According to r2SCAN+D3(BJ)-ATM, a neutral Te-on-Ag antisite (site 2 of 2) in Rb2Ag2ZrSe2Te2 (C2) (36-atom cell) has a net spin moment of the cell of 1 μB and a largest spin moment on one atom of 0.169 μB.

According to r²SCAN, an In dopant on a Cd site in Cd2 Mn1 O6 Sb1 (C2/m) (1 of 8 replaced) (remark: not the ground state) has a net spin moment of the cell of 17 μB and a largest spin moment on one atom of 3.760 μB.

At the r2SCAN+D3(BJ) level, a Ta dopant on an In site in α-copper indium diselenide (1 of 8 replaced) shows a net spin moment of the cell of 1.926 μB and a largest spin moment on one atom of 1.091 μB.

According to r2SCAN+D3(BJ), a neutral H vacancy (2-fold site) in B5 H3 O11 Sr2 (C2) (42 atoms per supercell) has a net spin moment of the cell of 1 μB and a largest spin moment on one atom of 0.691 μB.

At the GGA-PBEsol level, a C dopant on a P site (site 1 of 2) in Mg1 O10 P2 Sb2 (P1) (1 of 6 replaced) (remark: doubtful: it relaxed to a cell whose proportions differ from the given one's by over 8%) shows a net spin moment of the cell of 1 μB and a largest spin moment on one atom of 0.153 μB.

According to r2SCAN+D3(BJ)-ATM, a neutral Se vacancy (next to 2 Hf and 1 Zr) in Hf1 Se3 Te1 Zr1 (C2/m) (36 atoms per supercell) (remark: doubtful: the moment doesn't fit the electron count, so bands are partly filled on this k-mesh) has a net spin moment of the cell of 0.506 μB and a largest spin moment on one atom of 0.057 μB.

At the GGA-PBEsol level, the neutral H interstitial in alpha-stannous fluoride (C2/c) (48 atoms per supercell) shows a net spin moment of the cell of 1 μB and a largest spin moment on one atom of 0.109 μB.

According to DFT-LDA, a neutral Bi antisite on the Se site (site 2 of 2) in Bi1 H1 O6 Se2 (Cmc2₁) (60 atoms per supercell) has a net spin moment of the cell of 0.997 μB and a largest spin moment on one atom of 0.113 μB.

According to TM, a neutral B vacancy in barium bismuth oxyborate (P1̄) (28 atoms per supercell) has a net spin moment of the cell of 1 μB and a largest spin moment on one atom of 0.518 μB.

At the GGA-PBEsol level, an Al dopant on a Ge site in Ge1 In2 Ni1 O6 (R3) (1 of 4 replaced) shows a net spin moment of the cell of 7 μB and a largest spin moment on one atom of 1.546 μB.

At the HSE level, a neutral Mg vacancy (site 3 of 3) in Fe1 Mg6 O8 V1 (P4/mmm) (32 atoms per supercell) shows a net spin moment of the cell of 12 μB and a largest spin moment on one atom of 3.671 μB.

According to vdW-DF, a neutral Li vacancy (site 4 of 6) in lithium orthotantalate (P2/c) (48 atoms per supercell) has a net spin moment of the cell of 1 μB and a largest spin moment on one atom of 0.341 μB.

According to r²SCAN, an Y dopant on a Mg site in normal spinel magnesium aluminate (1 of 8 replaced) (remark: doubtful) has a net spin moment of the cell of 0.120 μB and a largest spin moment on one atom of 0.005 μB.

According to PBEsol+SOC, a neutral As vacancy in As1 H2 Mn1 O5 (C2/c) (36 atoms per supercell) (remark: not the ground state) has a net spin moment of the cell of 10.99 μB, a largest spin moment on one atom of 3.008 μB and a largest orbital moment on one atom, in size of 0.033 μB.

According to PBEsol+SOC, a Fe dopant on an Al site in Al1 O4 W1 (C2/m) (1 of 8 replaced) has a net spin moment of the cell of 1.008 μB, a largest spin moment on one atom of 1.009 μB and a largest orbital moment on one atom, in size of 0.127 μB.

At the SCAN+rVV10 level, a neutral Br-on-Hg antisite (site 3 of 3) in Hg5O4Br2 (Ibam) (44-atom cell) shows a net spin moment of the cell of 1 μB and a largest spin moment on one atom of 0.321 μB.